Task: estimate the r2SCAN shifted to the HSE06 gap result for K3La(PO4)2 in P21/m.
Answer: n(0) 1.63, electronic dielectric constant 2.67, 589 nm refractive index 1.65, static electronic birefringence 0.008, birefringence at 589 nm 0.009 and Abbe number 72

Task: estimate the r2SCAN+rVV10 shifted to the HSE06 gap result for triclinic AgHgI2 (silver mercury iodide) in #2.
Answer: n(0) 2.43, electronic dielectric constant 5.92, 589 nm refractive index 2.65, static electronic birefringence 0.577, birefringence at 589 nm 0.819 and optical absorption edge at 1 μm⁻¹ (direct transitions only) 2.86 eV

Task: estimate the r2SCAN shifted to the HSE06 gap result for scheelite DyVO4.
Answer: n(0) 2.17, electronic dielectric constant 4.70, 589 nm refractive index 2.23, static electronic birefringence 0.116, birefringence at 589 nm 0.129 and Abbe number 25

Q: What does r2SCAN shifted to the HSE06 gap give for rhombohedral Ba3SrBiO6 (barium strontium bismuth oxide) in #148?
A: The n(0) is 2.07, the electronic dielectric constant is 4.30, the 589 nm refractive index is 2.09, the static electronic birefringence is 0.029, the birefringence at 589 nm is 0.066 and the optical absorption edge at 1 μm⁻¹ (direct transitions only) is 1.77 eV.

Q: What does r2SCAN shifted to the HSE06 gap give for Cd2Os(CN)6 in P-31m?
A: The n(0) is 1.99, the electronic dielectric constant is 3.95, the 589 nm refractive index is 2.05, the static electronic birefringence is 0.142, the birefringence at 589 nm is 0.163 and the Abbe number is 20.

Q: What does r2SCAN+rVV10 shifted to the HSE06 gap give for orthorhombic KCaBr3 (potassium calcium bromide) in #62?
A: The n(0) is 1.73, the electronic dielectric constant is 2.99, the 589 nm refractive index is 1.76, the static electronic birefringence is 0.005, the birefringence at 589 nm is 0.005 and the Abbe number is 35.

Task: estimate the r2SCAN shifted to the HSE06 gap result for Sr4Zr3O10 in I4/mmm.
Answer: n(0) 1.94, electronic dielectric constant 3.77, 589 nm refractive index 1.98, static electronic birefringence 0.020, birefringence at 589 nm 0.021 and Abbe number 38

Q: What does r2SCAN+rVV10 shifted to the HSE06 gap give for cubic RuO4?
A: The n(0) is 2.33, the electronic dielectric constant is 5.44, the 589 nm refractive index is 2.49, the Abbe number is 11, the optical absorption edge at 1 μm⁻¹ (direct transitions only) is 3.63 eV and the calculated absorption onset relative to the band gap is 0.07 eV.